r2SCAN gives Zr7In [Fm-3m, No. 225] a formation energy of -0.07 eV per atom.
r²SCAN+rVV10 gives Rb2Li2ZrSe4 [C2/m, No. 12] a nearest neighbours (Li–Se) of 2.47 Å, a nearest neighbours (Zr–Se) of 2.71 Å and a nearest neighbours (Rb–Se) of 3.45 Å.
r2SCAN predicts that Y2NpO6 [Immm, No. 71] has a volume of 12.5 Å³ per atom.
r2SCAN predicts that BaAgAuIn [R3m, No. 160] has a states at the Fermi level of 0.52 per eV per atom.
r2SCAN predicts that Ruddlesden–Popper Ba3Zr2O7 has a mean Bader charge (Ba) of 1.56 e, a mean Bader charge (Zr) of 2.63 e and a mean Bader charge (O) of -1.42 e.
r²SCAN+rVV10 gives LiInI2 [Pnma, No. 62] an energy above hull of 46 meV/atom, a cohesive energy of 2.69 eV/atom, a density of 4.41 g/cm³ and a formation energy with spin-orbit coupling of -0.882 eV/atom.
r²SCAN+rVV10 gives NiV2Se6 [C2/m] a wavelength (dip in reflectance) of 570 nm and a reflectance (dip in reflectance) of 40 %.
r²SCAN+rVV10 predicts that YAgNpS4 [Imma, No. 74] has an electrons per atom (filled shells, S 3p) of 4.6 and a band centre from the valence band top (filled shells, S 3p) of -2.30 eV.
r2SCAN predicts that YPtSi2 [Cmcm, No. 63] has an elastic constant (C11) of 185 GPa, an elastic constant (C12) of 120 GPa, an elastic constant (C13) of 74.2 GPa, an elastic constant (C22) of 209 GPa, an elastic constant (C23) of 129 GPa and an elastic constant (C33) of 211 GPa.
r²SCAN shifted to the HSE06 gap predicts that Bi2MgO4 [C2/m, No. 12] has an onset of direct absorption at 1 per μm of 3.81 eV, a theoretical onset above band gap of 0.58 eV, an onset of direct absorption at 10 per μm of 4.56 eV, a direct absorption at 589 nm of 0.00 per μm and an efficiency of an ideal solar cell 0.5 μm thick by direct absorption of 0.2 %.
r2SCAN gives Pa2C2S [C2/c, No. 15] a formation energy of -1.06 eV per atom.
r2SCAN predicts that Sm3AuO6 [P-1] has an electron density of states mass of 3.3 m_e, an effective density of conduction states at 300 K of 1.5e+20 per cm³, a distance to the next conduction band of 2.81 eV, a hole mass of 2.1 m_e, a hole density of states mass of 3.2 m_e and an effective density of valence states at 300 K of 1.4e+20 per cm³.
r2SCAN gives V3C2P [P63/mmc, No. 194] a bulk modulus of 254 GPa.
r2SCAN gives SrMg2PtGa [I4mm] a plasma frequency of 5.41 eV, a rms Fermi velocity of 7.23 ×10⁵ m/s, a resistivity times mean free path of 12.7 ×10⁻¹⁶ Ω m², a lowest plasma frequency of 5.22 eV, a highest plasma frequency of 5.76 eV and a resistivity times mean free path along best axis of 12.7 ×10⁻¹⁶ Ω m².
r²SCAN+rVV10 predicts that PdCrSe4 [C2/m, No. 12] has a states at the Fermi level of 0.40 per eV per atom.
r²SCAN shifted to the HSE06 gap gives SrZrF6 (strontium hexafluorozirconate) [Fm-3m, No. 225] an onset of direct absorption at 10 per μm of 9.78 eV, a direct absorption at 589 nm of 0.00 per μm and an efficiency of an ideal solar cell 0.5 μm thick by direct absorption of 0.0 %.
r²SCAN shifted to the HSE06 gap gives Gd4N2Se3 [C2/m, No. 12] a refractive index at 589 nm (at 65° from c) of 2.65, a refractive index at 589 nm (at 25° from a) of 2.75 and a refractive index at 589 nm (along b) of 2.75.
r2SCAN gives Hf2RhGa3 [Cm] an absorption of a small sphere in water (400 to 700 nm) of 13 μm²/μm³ and an absorption of a small sphere in water (700 to 1350 nm) of 5.5 μm²/μm³.
r2SCAN gives BaAu12Al6 [R-3m, No. 166] an electrons per atom (filled shells, Ba 5p) of 6.0, a band centre from the Fermi level (filled shells, Ba 5p) of -13.72 eV, an electrons per atom (filled shells, Au 5d) of 9.7, a band centre from the Fermi level (filled shells, Au 5d) of -5.08 eV, an electrons per atom (filled shells, Al 3p) of 2.5 and a band centre from the Fermi level (filled shells, Al 3p) of -4.14 eV.
r²SCAN+rVV10 predicts that C30H34 [P-1] has a hole mass (at 5° from [011]) of 0.94 m_e, a hole mass (at 7° from [01−1]) of 15 m_e and a hole mass (at 6° from the normal to the bc plane) of 32 m_e.
r²SCAN+U gives CeCr(BO3)2 [R-3, No. 148] a site moments (Ce) of 0.97 μB and a site moments (Cr) of 2.47 μB.
r2SCAN predicts that MgZr2Pd2Zn2 [C2/m, No. 12] has a formation energy of -0.51 eV per atom.
r²SCAN+U gives MnSnTeO6 [P321, No. 150] an electrons per atom (filled shells, Mn 3d) of 5.1, a band centre from the valence band top (filled shells, Mn 3d) of -2.06 eV, an electrons per atom (filled shells, Sn 5s) of 0.6, a band centre from the valence band top (filled shells, Sn 5s) of -7.84 eV, an electrons per atom (filled shells, Sn 5p) of 0.9 and a band centre from the valence band top (filled shells, Sn 5p) of -5.36 eV.
r²SCAN+rVV10 shifted to the HSE06 gap gives ZnICl [Cmmm, No. 65] an onset of direct absorption at 1 per μm of 4.52 eV, a theoretical onset above band gap of 0.31 eV, an onset of direct absorption at 10 per μm of 5.15 eV, a direct absorption at 589 nm of 0.00 per μm and an efficiency of an ideal solar cell 0.5 μm thick by direct absorption of 0.0 %.